GGA-PBEsol gives Ca₅GeSi₂ (#140) an elastic shear modulus of 29 GPa and a tensile modulus of 71 GPa. GGA-PBEsol predicts that Gd2NiAs2 (P63/mmc) has an elastic shear modulus of 51 GPa and a tensile modulus of 130 GPa. r2SCAN+rVV10 gives Cu₂CdSiS₄ (#31) an elastic shear modulus of 30 GPa and a tensile modulus of 81 GPa. r²SCAN predicts that coesite (SiO₂) (#15) has an elastic shear modulus of 62 GPa and a tensile modulus of 156 GPa. In the lab, SiO2 (C2/c) shows a shear modulus of 61.6 GPa (coesite, 298 K, isotropic aggregate) and a Young's modulus of 157.06 GPa (coesite, 298 K, isotropic aggregate average from single-crystal elastic constants). r²SCAN gives intermetallic Fe₇Co₂ (#164) an elastic shear modulus of 99 GPa and a tensile modulus of 255 GPa.